ωB97M-V/SMD//B3LYP-D4 with no outer waters predicts that [Au(C10H13N2O8)(OH)]- (solvent: water) (distorted square pyramidal, singlet, ligand bound by 2 amine N and 2 carboxyl O, protonated at carboxyl O; ligand, in any protonation state: ethylenediaminetetraacetate) has an intrinsic atomic orbital charge on Au of 1.44 e, an intrinsic atomic orbital charge on the ethylenediaminetetraacetate ligand of -1.98 e, an intrinsic atomic orbital charge on the hydroxide ligand of -0.46 e and an intrinsic atomic orbital charge on the most positive H of 0.405 e.